Crystal  Case  Method  Remark  Result
an adlayer of N(CH3)2 on Ni-terminated δ-Ni2Si(100) (axes b < a < c)  1.05 nm² cell  r2SCAN+rVV10//rev-vdW-DF2  not checked against measurements; may be too high, as it was run without spin  mean formation energy per adsorbate (1.0 per nm², against CH4(g), NH3(g) and H2(g)) 1.09 eV; mean formation energy per adsorbate (1.9 per nm², against CH4(g), NH3(g) and H2(g)) 1.10 eV; mean formation energy per adsorbate (2.9 per nm², against CH4(g), NH3(g) and H2(g)) 1.24 eV; mean formation energy per adsorbate (3.8 per nm², against CH4(g), NH3(g) and H2(g)) 1.36 eV; mean formation energy per adsorbate (4.8 per nm², against CH4(g), NH3(g) and H2(g)) 1.54 eV
CHC on Si-terminated t-MoSi2(112)  1.24 nm² cell  RPBE//rev-vdW-DF2  not checked against measurements; the surface itself rearranges; at best metastable in rev-vdW-DF2; a forced packing, past saturation; may be far too high, as forms that rebuild the surface were set aside  mean formation energy per adsorbate (14.5 per nm², against CH4(g) and H2(g)) 4.85 eV
adlayer of iPr-amd on Co/Si-terminated CoSi2(110)  1.62 nm² cell, iPr-amd: N,N'-diisopropylacetamidinate  optB88-vdW//rev-vdW-DF2  not checked against measurements  mean formation energy per adsorbate (0.6 per nm², against CH4(g), NH3(g) and H2(g)) 4.86 eV; mean formation energy per adsorbate (1.2 per nm², against CH4(g), NH3(g) and H2(g)) 4.88 eV; mean formation energy per adsorbate (1.9 per nm², against CH4(g), NH3(g) and H2(g)) 5.33 eV
CH3C adlayer on Si-terminated Mo5Si3(110)  1.01 nm² cell  rev-vdW-DF2  not checked against measurements; at best metastable in rev-vdW-DF2; a forced packing, past saturation  mean formation energy per adsorbate (10.9 per nm², against CH4(g) and H2(g)) 2.46 eV; mean formation energy per adsorbate (11.9 per nm², against CH4(g) and H2(g)) 2.79 eV
adlayer of atomic Cl on Si-terminated PtSi(011) (axes b < a < c)  1.58 nm² cell  rev-vdW-DF2  not checked against measurements; the surface itself rearranges  mean formation energy per adsorbate (10.1 per nm², against Cl2(g)) -1.72 eV
an adlayer of atomic F on N/Ti-terminated TiN(100)  1.07 nm² cell  rev-vdW-DF2  not checked against measurements; the surface itself rearranges  mean formation energy per adsorbate (14.9 per nm², against F2(g)) -3.50 eV
Si-terminated NiSi2(111) with an adlayer of C atoms  1.15 nm² cell  RPBE//rev-vdW-DF2  not checked against measurements  mean formation energy per adsorbate (0.9 per nm², against CH4(g) and H2(g)) 3.34 eV
an adlayer of atomic Cl on Al-terminated Al3Ta(110)  1.4 nm² cell  RPBE//rev-vdW-DF2  not checked against measurements  mean formation energy per adsorbate (0.7 per nm², against Cl2(g)) -2.24 eV; mean formation energy per adsorbate (2.9 per nm², against Cl2(g)) -2.14 eV; mean formation energy per adsorbate (4.3 per nm², against Cl2(g)) -2.09 eV
BH-covered Co(0001)  0.85 nm² cell  rev-vdW-DF2  not checked against measurements  mean formation energy per adsorbate (21.2 per nm², against BH3(g) and H2(g)) -1.34 eV; mean formation energy per adsorbate (23.5 per nm², against BH3(g) and H2(g)) -1.23 eV
EtCp overlayer on the (10-15) face of ruthenium  1.69 nm² cell  RPBE//rev-vdW-DF2  not checked against measurements; a forced packing, past saturation  mean formation energy per adsorbate (4.7 per nm², against CH4(g) and H2(g)) 8.63 eV
CH3O adlayer on Al-terminated RuAl(100)  1.07 nm² cell  rev-vdW-DF2  not checked against measurements; the surface itself rearranges; at best metastable in rev-vdW-DF2; a forced packing, past saturation  mean formation energy per adsorbate (13.0 per nm², against CH4(g), H2O(g) and H2(g)) 0.66 eV
HCOO-covered Ir(211)  1.09 nm² cell  rev-vdW-DF2  -  mean formation energy per adsorbate (0.9 per nm², against H2O(g), CH4(g) and H2(g)) 0.42 eV; mean formation energy per adsorbate (2.7 per nm², against H2O(g), CH4(g) and H2(g)) 0.43 eV; mean formation energy per adsorbate (3.7 per nm², against H2O(g), CH4(g) and H2(g)) 0.61 eV; mean formation energy per adsorbate (4.6 per nm², against H2O(g), CH4(g) and H2(g)) 0.71 eV; mean formation energy per adsorbate (5.5 per nm², against H2O(g), CH4(g) and H2(g)) 0.77 eV; mean formation energy per adsorbate (7.3 per nm², against H2O(g), CH4(g) and H2(g)) 1.16 eV
adsorbed CH3C on the Co/Si-terminated (100) surface of CoSi  1.17 nm² cell  r2SCAN+rVV10//rev-vdW-DF2  not checked against measurements; the slab's lower magnetic state isn't used  mean formation energy per adsorbate (0.9 per nm², against CH4(g) and H2(g)) 1.88 eV; mean formation energy per adsorbate (5.1 per nm², against CH4(g) and H2(g)) 1.99 eV; mean formation energy per adsorbate (6.0 per nm², against CH4(g) and H2(g)) 2.22 eV; mean formation energy per adsorbate (6.8 per nm², against CH4(g) and H2(g)) 2.33 eV; mean formation energy per adsorbate (7.7 per nm², against CH4(g) and H2(g)) 2.42 eV
CH-covered Pt(111)  1.29 nm² cell  rev-vdW-DF2  -  mean formation energy per adsorbate (0.8 per nm², against CH4(g) and H2(g)) 0.58 eV; mean formation energy per adsorbate (2.3 per nm², against CH4(g) and H2(g)) 0.64 eV; mean formation energy per adsorbate (4.7 per nm², against CH4(g) and H2(g)) 0.81 eV; mean formation energy per adsorbate (7.0 per nm², against CH4(g) and H2(g)) 1.04 eV; mean formation energy per adsorbate (14.8 per nm², against CH4(g) and H2(g)) 1.63 eV
I adatoms on the mixed Ru–Si-terminated (110) surface of CsCl-type RuSi  0.97 nm² cell  RPBE//rev-vdW-DF2  not checked against measurements  mean formation energy per adsorbate (7.2 per nm², against I2(g)) -0.57 eV; mean formation energy per adsorbate (8.2 per nm², against I2(g)) -0.35 eV
CH3O/ZrSi2(021) adlayer (Si-terminated substrate, axes c < a < b)  0.92 nm² cell  rev-vdW-DF2  not checked against measurements  mean formation energy per adsorbate (1.1 per nm², against CH4(g), H2O(g) and H2(g)) -0.50 eV; mean formation energy per adsorbate (3.3 per nm², against CH4(g), H2O(g) and H2(g)) -0.37 eV
methylcyclopentadienyl (MeCp) adlayer on the (211) face of rhodium  1.78 nm² cell  rev-vdW-DF2  not checked against measurements; a forced packing, past saturation  mean formation energy per adsorbate (3.9 per nm², against CH4(g) and H2(g)) 5.18 eV; mean formation energy per adsorbate (4.5 per nm², against CH4(g) and H2(g)) 5.49 eV
adsorbed CN on the Al/Co-terminated (110) surface of CoAl  0.91 nm² cell  RPBE//rev-vdW-DF2  not checked against measurements; the surface itself rearranges; at best metastable in rev-vdW-DF2  mean formation energy per adsorbate (7.7 per nm², against CH4(g), NH3(g) and H2(g)) 2.71 eV; mean formation energy per adsorbate (9.9 per nm², against CH4(g), NH3(g) and H2(g)) 3.11 eV
an adlayer of CHC on Ni/Si-terminated NiSi(010) (axes b < a < c)  1.16 nm² cell  RPBE//rev-vdW-DF2  not checked against measurements; the surface itself rearranges; at best metastable in rev-vdW-DF2  mean formation energy per adsorbate (11.3 per nm², against CH4(g) and H2(g)) 4.34 eV
CH3O adlayer on Al-terminated Al3Ti(110)  1.4 nm² cell  rev-vdW-DF2  not checked against measurements; the surface itself rearranges; at best metastable in rev-vdW-DF2  mean formation energy per adsorbate (10.7 per nm², against CH4(g), H2O(g) and H2(g)) -0.09 eV
N(CH3)2-covered Mo(111)  1.2 nm² cell  r2SCAN+rVV10//rev-vdW-DF2  -  mean formation energy per adsorbate (5.8 per nm², against CH4(g), NH3(g) and H2(g)) 1.14 eV
CH3CH(CH3)O/γ-TiAl(110) (Al-terminated)  1.37 nm² cell  r2SCAN+rVV10//rev-vdW-DF2  not checked against measurements; the surface itself rearranges; the slab's lower magnetic state isn't used  mean formation energy per adsorbate (5.1 per nm², against CH4(g), H2O(g) and H2(g)) 1.19 eV; mean formation energy per adsorbate (5.8 per nm², against CH4(g), H2O(g) and H2(g)) 1.44 eV
adlayer of atomic N on N-terminated ε-TaN(10-11)  1.12 nm² cell  rev-vdW-DF2  not checked against measurements  mean formation energy per adsorbate (0.9 per nm², against N2(g)) -1.55 eV; mean formation energy per adsorbate (3.6 per nm², against N2(g)) -1.49 eV; mean formation energy per adsorbate (4.5 per nm², against N2(g)) -1.16 eV
overlayer of SiH3 on Si-terminated C49-TiSi2(021) (a < c < b setting)  1.36 nm² cell  r2SCAN+rVV10//rev-vdW-DF2  not checked against measurements; the surface itself rearranges; at best metastable in rev-vdW-DF2  mean formation energy per adsorbate (11.1 per nm², against SiH4(g) and H2(g)) 0.26 eV
CH3C-covered Cu(111)  0.9 nm² cell  rev-vdW-DF2  at best metastable in rev-vdW-DF2  mean formation energy per adsorbate (10.0 per nm², against CH4(g) and H2(g)) 3.26 eV; mean formation energy per adsorbate (11.1 per nm², against CH4(g) and H2(g)) 3.55 eV
HCOO-covered Ni(111)  0.85 nm² cell  optB88-vdW//rev-vdW-DF2  not checked against measurements; the surface itself rearranges; at best metastable in rev-vdW-DF2; a forced packing, past saturation  mean formation energy per adsorbate (11.8 per nm², against H2O(g), CH4(g) and H2(g)) 2.10 eV
Si-terminated NbSi2(10-12) with an adlayer of Nb atoms  1.53 nm² cell  r2SCAN+rVV10//rev-vdW-DF2  not checked against measurements  mean formation energy per adsorbate (0.7 per nm², against Nb(s)) 0.20 eV
adlayer of atomic Si on Si-terminated TiSi(210) (axes b < c < a)  0.97 nm² cell  r2SCAN+rVV10//rev-vdW-DF2  not checked against measurements; lies above a mixture of thinner and denser layers in rev-vdW-DF2  mean formation energy per adsorbate (4.1 per nm², against SiH4(g) and H2(g)) -0.09 eV; mean formation energy per adsorbate (6.2 per nm², against SiH4(g) and H2(g)) -0.07 eV; mean formation energy per adsorbate (8.2 per nm², against SiH4(g) and H2(g)) -0.07 eV; mean formation energy per adsorbate (10.3 per nm², against SiH4(g) and H2(g)) -0.13 eV; mean formation energy per adsorbate (12.3 per nm², against SiH4(g) and H2(g)) -0.12 eV
N adatom overlayer on W(110)  1.14 nm² cell  r2SCAN+rVV10//rev-vdW-DF2  the surface itself rearranges  mean formation energy per adsorbate (14.9 per nm², against N2(g)) -1.37 eV; mean formation energy per adsorbate (15.8 per nm², against N2(g)) -1.21 eV
layer of adsorbed NH2 on Si-terminated HfSi(210) (lattice parameters b < c < a)  1.07 nm² cell  rev-vdW-DF2  not checked against measurements  mean formation energy per adsorbate (0.9 per nm², against NH3(g) and H2(g)) -0.85 eV; mean formation energy per adsorbate (3.7 per nm², against NH3(g) and H2(g)) -0.83 eV; mean formation energy per adsorbate (5.6 per nm², against NH3(g) and H2(g)) -0.78 eV; mean formation energy per adsorbate (7.5 per nm², against NH3(g) and H2(g)) -0.71 eV; mean formation energy per adsorbate (11.2 per nm², against NH3(g) and H2(g)) -0.45 eV; mean formation energy per adsorbate (15.0 per nm², against NH3(g) and H2(g)) -0.11 eV
SiH on Si-terminated t-WSi2(112)  1.24 nm² cell  optB88-vdW//rev-vdW-DF2  not checked against measurements; at best metastable in rev-vdW-DF2  mean formation energy per adsorbate (14.5 per nm², against SiH4(g) and H2(g)) 0.31 eV
OH adlayer on Si-terminated Mo3Si(110)  1.35 nm² cell  r2SCAN+rVV10//rev-vdW-DF2  not checked against measurements; the surface itself rearranges  mean formation energy per adsorbate (11.8 per nm², against H2O(g) and H2(g)) -0.93 eV; mean formation energy per adsorbate (14.8 per nm², against H2O(g) and H2(g)) -0.83 eV; mean formation energy per adsorbate (20.7 per nm², against H2O(g) and H2(g)) -0.65 eV